DFT results

compound & space group & system & method & WF [eV] \\
\hline
Ir3Si & I4/mcm & (101) surface, 6.6 Å film & DFT (r2SCAN) & 5.09 \\